Computed values

r²SCAN+rVV10 run on silicon diselenide in P2_1/c finished: nearest neighbours (Si–Se) = 2.28 Å
HSE06 run on stannite InZn2CuS4 in I-42m, zinc on the copper site finished: transition level above valence band (+1/0) = 2.01 eV, transition level below conduction band (+1/0) = 0.03 eV
PBE0 run on beta-Ga2O3 in C2/m, Si on Ga's site next to interstitial H finished: binding energy (positive if they attract) (Si_Ga(+1) + H_i(+1) → Si_Ga–H_i(+2)) = -0.30 eV
r²SCAN+rVV10 run on boron nitride in P6_3/mmc finished: exfoliation energy = 21.1 meV/Å², exfoliation energy = 57 meV/atom, layer ionisation energy = 6.04 eV, layer electron affinity = 0.84 eV
r2SCAN run on HfAl4C4 in P-3m1, (01-11) surface, ending in C over Al finished: work function = 4.77 eV
r²SCAN+rVV10 run on CdCu2GeTeSe3 (20-1) in Cm, top layer Se, then 2 Cu, from the bulk band edges finished: electron affinity = 5.32 eV
r²SCAN+rVV10 with HSE06 band edges run on C20H14N2O8 in P-1, hydrogen vacancy, on the 2i (0.38, 0.3, 0.01) site (remark: further charges may be stable) finished: unpaired electrons (charge 0) = 1, unpaired electrons (charge -1) = 0.00
HSE06 run on c-sodium tetraselenophosphate (100), top layer 2 Se, then Na3P, from the bulk band edges finished: electron affinity = 3.88 eV
r²SCAN+rVV10 run on vacancy-ordered double perovskite cesium tin(IV) iodide (110), top layer a half-occupied layer of I, then Cs2SnI2, from the bulk band edges finished: electron affinity = 5.94 eV
r2SCAN run on tetragonal Ruddlesden-Popper Hf2Sr3O7 (101) in I4/mmm, top layer a half-occupied layer of Sr, then O, Sr and O finished: empty surface states below conduction bottom = 0.64 eV, tensile surface stress averaged over directions = 1.3 N/m
r²SCAN+rVV10 with HSE06 band edges run on CdAg2GeTe2Se2 in C2, nitrogen dopant on a selenium site finished: unpaired electrons (charge 0) = 1, unpaired electrons (charge -1) = 0.00
r2SCAN run on AuY (010) in Cmcm, top layer Y, then Au finished: outer atoms move out from slab middle (Y) = -0.09 Å
HSE06 run on carbon in Fd-3m, arsenic–tin complex (As_C–Sn_C) (remark: As_C–Sn_C(0) may not be converged) finished: net spin moment (charge 0) = 1 μB
HSE06 run on monoclinic hafnium oxide, aluminum–niobium complex (Al_Hf–Nb_Hf) finished: binding energy (positive if they attract) (Al_Hf(0) + Nb_Hf(+1) → Al_Hf–Nb_Hf(+1)) = 0.20 eV, binding energy (positive if they attract) (Al_Hf(-1) + Nb_Hf(+1) → Al_Hf–Nb_Hf(0)) = 0.43 eV, binding energy (positive if they attract) (Al_Hf(-1) + Nb_Hf(0) → Al_Hf–Nb_Hf(-1)) = 0.08 eV, binding energy (positive if they attract) (Al_Hf(-1) + Nb_Hf(-1) → Al_Hf–Nb_Hf(-2)) = -0.11 eV
r2SCAN run on PdCa3 in Pnma, neutral calcium vacancy, 8d (0.17, 0.07, 0.67), Ca-rich chemical potentials finished: unrelaxed formation energy = 1.77 eV
r²SCAN with HSE06 band edges run on BaLa2O4 in Pnma, Mg on La's site, site 4c at 0.07 0.25 0.89, in the growth that favours it most (remark: further charges may be stable) finished: formation energy with Fermi level in mid gap = 1.04 eV
r²SCAN with HSE06 band edges run on zircon-type lutetium orthovanadate, silicon dopant on a vanadium site (remark: further charges may be stable) finished: zero phonon line (electron capture at charge 0) = 3.04 eV, relaxation energy (electron capture at charge 0) = 0.98 eV, mean phonon energy (electron capture at charge 0) = 63 meV, lower bound on the Huang Rhys factor (electron capture at charge 0) = 15.4, classical barrier to nonradiative capture (electron capture at charge 0) = 1.09 eV, emission peak if radiative (electron capture at charge 0) = 2.07 eV
r²SCAN with HSE06 band edges run on Ag2ZnSnS4 in I-4, Li on Zn's site, in the growth that favours it most finished: formation energy with Fermi level at valence band top (charge 0) = 0.90 eV, formation energy with Fermi level at valence band top (charge -1) = 0.98 eV
r²SCAN+U run on Mg2NiO3 in C2/m, (111) surface, ending in MgNiO2 over Mg2O2, from the bulk band edges finished: ionization potential = 5.42 eV
r²SCAN+rVV10 run on ordered Cd0.25Zn0.75Se (001) in P-4m2, top layer a half-occupied layer of Zn, then Se, Zn, Se and Cd, from the bulk band edges finished: ionization potential = 5.72 eV
r²SCAN+rVV10 with HSE06 band edges run on ordered Mg0.5Zn0.5Se in I-42d, selenium on the zinc site (remark: further charges may be stable) finished: emission width at 300 K (hole capture at charge -2) = 0.39 eV
r²SCAN+U run on SrCoGe2O6 in C2/c, (010) surface, ending in 2 O over Sr finished: tensile surface stress averaged over directions = 0.4 N/m
r2SCAN run on Gd0.75Ho0.25TaO4 in P2/c, random-alloy phase finished: formation energy = -3.53 eV/atom
r²SCAN+rVV10 with HSE06 band edges run on Sb2F7 in P2_1/m, chlorine dopant on a fluorine site, 4f site at (0.09, 0.01, 0.78) (remark: further charges may be stable) finished: transition level above valence band (+2/0) = 1.53 eV, transition level below conduction band (+2/0) = 3.82 eV
HSE06 run on CaAl9ZrO18B (11-20) in P6_3/m, top layer a half-occupied layer of Ca2Zr2B2, then O, from the bulk band edges finished: electron affinity = 0.65 eV
HSE06 run on ordered Hg0.5Cd0.5Te in P-4m2, mercury vacancy finished: transition level above valence band (0/-2) = 0.40 eV, transition level below conduction band (0/-2) = 0.32 eV
r²SCAN+rVV10 with HSE06 band edges run on SnHgCu2Te2Se2 in C2, nickel dopant on a tin site, in the growth environment that most promotes this defect finished: formation energy with Fermi level at valence band top (charge +1) = 1.66 eV, formation energy with Fermi level at valence band top (charge 0) = 0.79 eV, formation energy with Fermi level at valence band top (charge -2) = 1.89 eV
r²SCAN+rVV10 run on luzonite-type In3GaAs4 in P-43m, (100) surface, ending in half a plane of In over 2 As finished: surface energy = 0.92 J/m2
r2SCAN run on Co3Hf2Si4 (100) in Pbcn, top layer a half-occupied layer of Co, then Si finished: tensile surface stress averaged over directions = 1.7 N/m
r²SCAN+U run on Sr2V0.75Ru0.25O4 in I4/mmm, random-alloy phase (remark: One of its two starts of the spins gave no result, and may have been far lower, so its energies are only upper limits) finished: mean nearest neighbour distances (V–O) = 1.93 Å, mean nearest neighbour distances (Ru–O) = 1.99 Å
HSE06 run on ZnGeAs0.214P1.786 in I-42d, random alloy finished: gaps to the conduction edge at other points (zone-boundary point k = (0.5, 0.5, 0)) = 1.95 eV
r²SCAN+rVV10 run on GaGeAsSe in P3m1 finished: exfoliation energy = 15.9 meV/Å², exfoliation energy = 49 meV/atom, exfoliation energy from a better stacking = 16.6 meV/Å², layer step in vacuum level = 0.36 eV